Formula	System	Functional	Remark	Solute binding energy relative to a substitutional site in bulk NiAl, negative if bound [eV]
NiAl (CsCl prototype), Σ3 (112)[1-10] symmetric tilt grain boundary, Si on Ni site	substituting for Ni 2.4 Å from the boundary plane, one solute atom per 0.80 nm²	DFT (r2SCAN)	not checked against measurements	0.05